First-principles data

At the DFT-r2SCAN level, helium at an interstitial site in hexagonal Si5Y3 shows a single-atom helium binding energy in the host of -1.19 eV, a ΔV_rel(He_i) of 7.8 Å³ and a Δμ_tot of the cell upon incorporation of a single He atom of 0.00 μB. According to DFT-PBE, helium at an interstitial site in Nb4SiSn2V (I4/mcm) has a single-atom helium binding energy in the host of -4.09 eV, a ΔV_rel(He_i) of 9.1 Å³ and a Δμ_tot of the cell upon incorporation of a single He atom of 0.00 μB. According to DFT-r2SCAN, helium at an interstitial site in A15 SiV3 has a single-atom helium binding energy in the host of -3.66 eV, a ΔV_rel(He_i) of 4.9 Å³ and a Δμ_tot of the cell upon incorporation of a single He atom of -2.89 μB. At the DFT-PBEsol level, interstitial He in CeTaC2 (Pnma) shows a single-atom helium binding energy in the host of -2.24 eV, a ΔV_rel(He_i) of 5.3 Å³ and a Δμ_tot of the cell upon incorporation of a single He atom of 0.00 μB. At the DFT-r2SCAN level, helium at an interstitial site in CrB-type SiY (Cmcm) shows a single-atom helium binding energy in the host of -1.78 eV, a ΔV_rel(He_i) of 4.2 Å³ and a Δμ_tot of the cell upon incorporation of a single He atom of 0.00 μB. At the DFT-r2SCAN level, helium at an interstitial site in Al3Nb2Zr3 (P63/mcm) shows a single-atom helium binding energy in the host of -2.14 eV, a ΔV_rel(He_i) of 8.9 Å³ and a Δμ_tot of the cell upon incorporation of a single He atom of 0.00 μB. According to DFT-r2SCAN, helium at an interstitial site in MgNb4SiSn2 (I4/mcm) has a single-atom helium binding energy in the host of -2.72 eV, a ΔV_rel(He_i) of 7.8 Å³ and a Δμ_tot of the cell upon incorporation of a single He atom of 0.00 μB.